Calculated properties

Task: estimate the r²SCAN on r²SCAN+rVV10 geometries result for a surface Ge atom (bonded to 3 Ge, and to Cl of the adsorbate; 0.6 Å below the adsorbate-free surface's top heavy atom; one of 4 alike) beside intact adsorbed MoOCl4 on Ge(100)-p(2×2) (clean, buckled dimers) (at a coverage of 0.78/nm²) (remark: at best metastable, as a reacted form is lower).
Answer: Bader charge of Ge (ground state) 0.27 e, Bader charge of Ge (with the core hole, counting its charge) 0.05 e and range of the initial-state Ge 3d5/2 shifts over the like atoms (highest less lowest) 0.46 eV